Hf0.5Zr0.5O2 in the tetragonal P42/nmc structure with Gd replacing 12.5% of the cations, charge-balanced by vacancies on 3.12% of the O sites, clamped to the polar phase's (111) plane at +2% biaxial strain, in its own lowest orientation, one quasi-random Hf14Zr14Gd4O62 cell
functional: r2SCAN meta-GGA
remark: the same calculation in r2SCAN+rVV10 missed its lab check; the tetragonal cell is distorted, and is tetragonal only on average; linear only in small fields
mean static permittivity (at fixed strain): 40.5
static permittivity normal to the film (at fixed strain, with its fourfold axis at about 55° to the film's normal): 27.3
lowest principal static permittivity (at fixed strain): 25.6
middle principal static permittivity (at fixed strain): 29.3
highest principal static permittivity (at fixed strain): 66.5